Simulation summary

r2SCAN run on rhombohedral CaMg2Au2Ga2 (No. 166) finished: nearest neighbours (Au–Ga) = 2.59 Å, nearest neighbours (Mg–Au) = 2.82 Å, nearest neighbours (Ca–Ga) = 3.22 Å
r2SCAN run on hexagonal Zr6NiAl2 (No. 189) finished: nearest neighbours (Zr–Ni) = 2.62 Å, nearest neighbours (Zr–Al) = 2.94 Å
r2SCAN run on rhombohedral Y6NbO12 (No. 148) finished: nearest neighbours (Nb–O) = 2.00 Å, nearest neighbours (Y–O) = 2.22 Å
r2SCAN run on hexagonal YCoSn (No. 189) finished: nearest neighbours (Co–Sn) = 2.70 Å, nearest neighbours (Y–Co) = 2.93 Å
r2SCAN run on tetragonal Sr2ZrTcO6 (No. 123) finished: nearest neighbours (Tc–O) = 1.98 Å, nearest neighbours (Zr–O) = 2.03 Å, nearest neighbours (Sr–O) = 2.82 Å
r2SCAN run on tetragonal ScW4Mo5 (No. 123) finished: nearest neighbours (W–Mo) = 2.68 Å, nearest neighbours (Sc–Mo) = 2.90 Å
r2SCAN run on cubic CrV4Se8 (No. 216) finished: nearest neighbours (Cr–Se) = 2.43 Å, nearest neighbours (V–Se) = 2.46 Å
r2SCAN run on tetragonal BaMgIrZn2 (No. 123) finished: nearest neighbours (Ir–Zn) = 2.47 Å, nearest neighbours (Mg–Ir) = 2.48 Å, nearest neighbours (Ba–Mg) = 3.49 Å
r²SCAN+rVV10 run on orthorhombic Tl3NpTe4 (No. 65) finished: nearest neighbours (Np–Te) = 3.08 Å, nearest neighbours (Tl–Te) = 3.22 Å
r2SCAN run on orthorhombic Hf7Sb2As2 (No. 44) finished: nearest neighbours (Hf–As) = 2.68 Å, nearest neighbours (Hf–Sb) = 2.83 Å
r²SCAN+U run on MnO2 (Pbcn) finished: nearest neighbours (Mn–O) = 1.88 Å
r2SCAN run on orthorhombic CoPS (No. 61) finished: nearest neighbours (P–S) = 2.16 Å, nearest neighbours (Co–P) = 2.21 Å
r2SCAN run on tetragonal BeSe (No. 136) finished: nearest neighbours (Be–Se) = 2.21 Å
r²SCAN+U run on tetragonal PaMo4O12 (No. 139) finished: nearest neighbours (Mo–O) = 1.90 Å, nearest neighbours (Pa–O) = 2.30 Å
r2SCAN run on orthorhombic Y2RuIrIn (No. 44) finished: nearest neighbours (Ru–Ir) = 2.45 Å, nearest neighbours (Ru–In) = 2.76 Å, nearest neighbours (Y–Ir) = 2.97 Å
r2SCAN run on orthorhombic Ru6GaAl5 (No. 71) finished: nearest neighbours (Ru–Al) = 2.57 Å, nearest neighbours (Ru–Ga) = 2.58 Å
r2SCAN run on monoclinic AgPdF4 (No. 14) finished: nearest neighbours (Pd–F) = 1.95 Å, nearest neighbours (Ag–F) = 2.25 Å
r²SCAN+rVV10 run on orthorhombic Rb2AgBrCl3 (No. 38) finished: nearest neighbours (Ag–Cl) = 2.44 Å, nearest neighbours (Ag–Br) = 2.56 Å, nearest neighbours (Rb–Cl) = 3.32 Å
r²SCAN+rVV10 run on triclinic C30H26N4S4 (No. 2) finished: nearest neighbours (C–H) = 1.08 Å, nearest neighbours (C–N) = 1.33 Å, nearest neighbours (C–C) = 1.38 Å, nearest neighbours (C–S) = 1.76 Å
r²SCAN+rVV10 run on orthorhombic Cs6PoCl4 (No. 63) finished: nearest neighbours (Cs–Cl) = 3.38 Å, nearest neighbours (Cs–Po) = 3.78 Å
r²SCAN+U run on CaCoF5 (P21/c) finished: nearest neighbours (Co–F) = 1.84 Å, nearest neighbours (Ca–F) = 2.21 Å
r²SCAN+rVV10 run on Cr2SeSCl2 (Pmm2) finished: nearest neighbours (Cr–Cl) = 2.36 Å, nearest neighbours (Cr–S) = 2.40 Å, nearest neighbours (Cr–Se) = 2.48 Å
r²SCAN+U run on Li3Ni2Fe2O8 (P-1) finished: nearest neighbours (Fe–O) = 1.85 Å, nearest neighbours (Ni–O) = 1.90 Å, nearest neighbours (Li–O) = 2.04 Å
r²SCAN+rVV10 run on (H3O)CF3SO3 (P21/c) finished: nearest neighbours (H–O) = 1.00 Å, nearest neighbours (C–F) = 1.33 Å, nearest neighbours (S–O) = 1.45 Å
r²SCAN+U run on tetragonal NiCrSbO6 (No. 102) finished: nearest neighbours (Cr–O) = 1.85 Å, nearest neighbours (Sb–O) = 1.95 Å, nearest neighbours (Ni–O) = 1.98 Å
r2SCAN run on tetragonal La2Pt4CuGe3 (No. 115) finished: nearest neighbours (Pt–Ge) = 2.46 Å, nearest neighbours (Pt–Cu) = 2.53 Å, nearest neighbours (La–Cu) = 3.26 Å
r²SCAN+rVV10 run on C28H34CdN6O10 (P-1) finished: nearest neighbours (N–Cd) = 2.30 Å
r2SCAN run on orthorhombic Mg3AlSb3 (No. 62) finished: nearest neighbours (Al–Sb) = 2.67 Å, nearest neighbours (Mg–Sb) = 2.83 Å
r2SCAN run on BaPdCu2Ga4 (R-3m) finished: nearest neighbours (Cu–Ga) = 2.50 Å, nearest neighbours (Pd–Ga) = 2.64 Å, nearest neighbours (Ba–Ga) = 3.36 Å
r2SCAN run on cubic LaMgAuZn (No. 216) finished: nearest neighbours (La–Au) = 3.08 Å, nearest neighbours (La–Zn) = 3.08 Å, nearest neighbours (Mg–Au) = 3.08 Å
r²SCAN+rVV10 run on rhombohedral SnSbSe (No. 166) finished: nearest neighbours (Sn–Se) = 2.76 Å, nearest neighbours (Sb–Sb) = 2.88 Å
r2SCAN run on ZrAuAl (F-43m) finished: nearest neighbours (Au–Al) = 2.72 Å, nearest neighbours (Zr–Au) = 2.72 Å